Computed values

GGA-PBEsol gives alpha-quartz SiO2 an energy relative to the P3121 structure of 0.00 meV/atom.